pentatungsten trisilicide (space group I4/mcm) by optB88-vdW//rev-vdW-DF2 -> heat of formation at 298 K from harmonic phonons -0.069 eV/atom
Pd2B (space group Pnnm) by RPBE//rev-vdW-DF2 (remark: not checked against measurements; counts from a falsely ferromagnetic state of an element) -> heat of formation at 298 K from harmonic phonons -0.288 eV/atom
Rh2O3 (space group Pbcn) by rev-vdW-DF2 (remark: not checked against measurements) -> enthalpy of formation at 298 K from solid Rh and O2 gas at 1 bar (harmonic approximation) -0.810 eV/atom
o-trizirconium tetranitride by RPBE//rev-vdW-DF2 (remark: not checked against measurements) -> enthalpy of formation at 298 K from solid Zr and N2 gas at 1 bar (harmonic approximation) -1.360 eV/atom
tungsten dioxydifluoride (space group Cmcm) by RPBE//rev-vdW-DF2 (remark: not checked against measurements; has imaginary modes) -> ΔfH at 298 K (harmonic) from W(s), O2(g) at 1 bar and F2(g) at 1 bar -2.300 eV/atom
Cu4Al (space group P2_13) by r2SCAN+rVV10//rev-vdW-DF2 -> heat of formation at 298 K from harmonic phonons -0.121 eV/atom
rhodium(III) fluoride (space group R-3c) by r2SCAN+rVV10//rev-vdW-DF2 (remark: not checked against measurements) -> enthalpy of formation at 298 K from solid Rh and F2 gas at 1 bar (harmonic approximation) -1.820 eV/atom
CdCl2-type NiCl2 (space group R-3m) by r2SCAN+rVV10//rev-vdW-DF2 (remark: not checked against measurements; open d shells are described poorly without a U) -> enthalpy of formation at 298 K from solid Ni and Cl2 gas at 1 bar (harmonic approximation) -1.140 eV/atom